[r2SCAN+D3(BJ)-ATM+SOC] tetragonal Ca4BiTe2Br (space group #139), under 2 GPa pressure: volume per atom = 30.1 Å^3/atom
[SevenNet-0 (machine-learned potential)] YV2Sn2 (space group I4/mmm) (remark: without LO-TO splitting): maximum zone-center phonon frequency (no LO-TO splitting) = 219 1/cm